Computed values

[r2SCAN-D4//ωB97X-D3(BJ)] the gas-phase dissociative electron attachment e⁻ + SiBr3I → SiBr3 + I⁻ (remark: not checked against measurements): minimum energy thermochemically required for the reaction at 0 K = -0.18 eV
[B2GP-PLYP-D3(BJ)//ωB97X-D3(BJ)] gas-phase EI fragmentation pathway SnHBr3 + e⁻ → SnHBr2 + Br⁺ + 2e⁻ (remark: not checked against measurements): minimum energy thermochemically required for the reaction at 0 K = 14.81 eV
[CCSD(T)//ωB97X-D3(BJ)] F-loss channel forming RuO2F⁻ in DEA to gaseous RuO2F2 (remark: not checked against measurements; some of this molecule's thresholds have a large triples correction): minimum energy thermochemically required for the reaction at 0 K = 0.00 eV
[CCSD(T)//ωB97X-D3(BJ)] the gas-phase ion-pair formation e⁻ + ZrCl3(NHMe) → ZrCl3⁻ + NHMe⁺ (rearranged) + e⁻ (remark: not checked against measurements; a ground state's spin is unsure): minimum energy thermochemically required for the reaction at 0 K = 8.61 eV
[ωB97M-V//ωB97X-D3(BJ)] gas-phase dissociative electron attachment e⁻ + AlH2(OiPr) → AlH2 + OiPr⁻ (remark: not checked against measurements): minimum energy thermochemically required for the reaction at 0 K = 3.32 eV
[CCSD(T)//ωB97X-D3(BJ)] electron-impact ion-pair formation from gas-phase WH2Cl3 giving WH2Cl2⁺ and Cl⁻ (remark: not checked against measurements; a structure keeps a stray imaginary mode): minimum energy thermochemically required for the reaction at 0 K = 8.18 eV
[B2GP-PLYP-D3(BJ)//ωB97X-D3(BJ)] the gas-phase ion-pair formation e⁻ + Ni(N2) → Ni⁻ + N2⁺ + e⁻ (remark: not checked against measurements): minimum energy thermochemically required for the reaction at 0 K = 16.04 eV
[B2GP-PLYP-D3(BJ)//ωB97X-D3(BJ)] gas-phase ion-pair formation e⁻ + CH2SiMe3 → CH3Si(CH)(CH3)2⁺ (rearranged) + H⁻ + e⁻, parent molecule: trimethylsilylmethyl radical (remark: not checked against measurements): minimum energy thermochemically required for the reaction at 0 K = 9.54 eV